At the r²SCAN+rVV10 level, As$_{2}$GeSnTe$_{4}$Ti$_{4}$ (space group I$\bar{4}$2m) (remark: doubtful: it includes the strain energy of another functional's geometry) shows an alloy formation enthalpy from the P$\bar{4}$m2 parent compounds Ti$_{2}$GeAsTe$_{2}$ and Ti$_{2}$SnAsTe$_{2}$ of 24.84 meV/atom.